Calculated properties

compound	space group	system	theory	frequency ω at which the normalized cumulative κL reaches 50% [1/cm]	frequency ω at which the normalized cumulative κL reaches 90% [1/cm]
Ba2Mg2CuP3	P63/mmc	at 300 K	r²SCAN	67	206
CuInSnS4	Imma	at 300 K	r²SCAN	37	106
triclinic CuWO₄	P-1	at 300 K	r²SCAN	62	257
monoclinic ZnAu₂F₈	P2₁/c	at 300 K	r²SCAN	32	127
Sc2Se3	C2/m	at 300 K	r²SCAN	53	134
orthorhombic NaCaAsO₄	Pnma	at 300 K	r²SCAN	59	135
Sr3PtO6	R-3	at 300 K	r²SCAN	43	108
triclinic IrP₂O₇	P-1	at 300 K	r²SCAN	57	160
monoclinic BaCa₂F₆	C2/m	at 300 K	r²SCAN	40	232
rhombohedral Sc₂CF₂	R-3m	at 600 K	r²SCAN+rVV10	116	247
monoclinic V₂OF₄	C2/c	at 300 K	r²SCAN+U	73	197
rhombohedral TlDyS₂	R-3m	at 300 K	r²SCAN+rVV10	62	129
orthorhombic YAuGeS₃	Pnma	at 300 K	r²SCAN	48	217
orthorhombic SiAs2	Pbam	at 300 K	r²SCAN+rVV10	64	126
KBaPO4	Pnma	at 300 K	r²SCAN	51	181
tetragonal SmBi₂O₄Cl	P4/mmm	at 300 K	r²SCAN	60	298
trigonal BiFeSbO₆	P-3	at 600 K	r²SCAN+U	50	195
tetragonal Mg₂NiF₆	P4₂/mnm	at 300 K	r²SCAN+U	109	255
monoclinic Ca₆SeS₅	C2/m	at 300 K	r²SCAN	75	184
monoclinic RhSbSe₄	C2/m	at 600 K	r²SCAN+rVV10	55	113
lakargiite (CaZrO₃)	-	at 600 K	r²SCAN	79	302
monoclinic Ba₂SrB₂S₆	C2/m	at 300 K	r²SCAN+rVV10	34	123
monoclinic Fe₂Ge₃O₈	C2/m	at 300 K	r²SCAN+U	70	181
rhombohedral CoAuO₂	R-3m	at 600 K	r²SCAN+U	158	317
atokite (Pd₃Sn)	-	at 300 K	r²SCAN	75	140
scacchite (MnCl₂)	-	at 300 K	r²SCAN+U+rVV10	57	138
ErCu₃O₂(SeO₃)₂Cl francisite	-	at 300 K	r²SCAN	71	312
monoclinic Ca₂Zr₃O₈	C2/m	at 600 K	r²SCAN	69	210
tetragonal MgP	P4₂/mnm	at 600 K	r²SCAN	75	193
triclinic Y₃AuS₆	P-1	at 300 K	r²SCAN	41	115
tetragonal BaSrMn₂O₅	P4/mmm	at 600 K	r²SCAN+U	70	277
tetragonal LiZnPSe₄	I-4	at 300 K	r²SCAN+rVV10	32	72